Simulation summary

DFT (LDA) predicts that trigonal AlGaN3Sc [P3m1, trigonal] (sheared by +5.4% between the [1-100] and [11-20] axes) has a hole conductivity effective mass (directional harmonic mean) of 0.591 m₀. DFT-PBE predicts that tetragonal ordered W0.75Mo0.25O3 [I4mm, tetragonal] (remark: doubtful: the gap is so narrow that the bands may be inverted) has a hole conductivity effective mass (directional harmonic mean) of 1.626 m₀. DFT-r2SCAN gives delafossite CuRhO2 [R-3m] (+1.6% uniaxial strain along [1-100], other dimensions held) (remark: doubtful) a hole conductivity effective mass (directional harmonic mean) of 2.021 m₀. DFT-PBE gives orthorhombic ordered Na0.5Li0.5TaO3 [Pmm2, orthorhombic] (remark: doubtful) a hole conductivity effective mass (directional harmonic mean) of 1.732 m₀. DFT-PBEsol gives YCuSe2 [P21/c] (+3% biaxial strain in the (100) plane) a hole conductivity effective mass (directional harmonic mean) of 0.284 m₀, an energy difference ΔE with respect to the unstrained lattice of 13.42 meV/atom and an average in-plane stress (tensile positive) of 3.348 GPa. DFT-PBEsol predicts that Cu2InGaO4 [C2/m] (remark: doubtful) has a hole conductivity effective mass (directional harmonic mean) of 2.841 m₀. DFT-PBEsol gives cubic O6PbSr2Zr [Fm-3m, cubic] (remark: doubtful) a hole conductivity effective mass (directional harmonic mean) of 1.244 m₀. DFT-r2SCAN predicts that rhombohedral AlGaO3 [R3c, rhombohedral] has a hole conductivity effective mass (directional harmonic mean) of 1.500 m₀. DFT-PBEsol gives tetragonal AlBi2O6Sc [P4/mmm, tetragonal] (remark: doubtful) a hole conductivity effective mass (directional harmonic mean) of 1.498 m₀. DFT-r2SCAN predicts that ottemannite S3Sn2 [Pnma, orthorhombic] has a hole conductivity effective mass (directional harmonic mean) of 0.797 m₀. DFT (LDA) gives sinoite (N2OSi2) (-2.4% (001) biaxial strain, out-of-plane dimension fixed) (remark: doubtful) a hole conductivity effective mass (directional harmonic mean) of 4.475 m₀. LAK gives rhombohedral ordered Cd0.625Zn0.375S0.875Se0.125 [R3m, rhombohedral] a hole conductivity effective mass (directional harmonic mean) of 0.483 m₀. SCAN predicts that K2ClBr [P4/mmm] (at 1.5 GPa) has a hole conductivity effective mass (directional harmonic mean) of 1.313 m₀. DFT-PBE predicts that YScAlN3 [C2/m] has a hole conductivity effective mass (directional harmonic mean) of 0.409 m₀. SCAN gives monoclinic ordered GaP0.125As0.875 [Cm, monoclinic] (sheared by +3.6% between the [001] and [010] axes) a hole conductivity effective mass (directional harmonic mean) of 0.085 m₀. DFT-PBE predicts that rhodochrosite (CMnO3) [R-3c, rhombohedral] (remark: doubtful) has a hole conductivity effective mass (directional harmonic mean) of 3.381 m₀.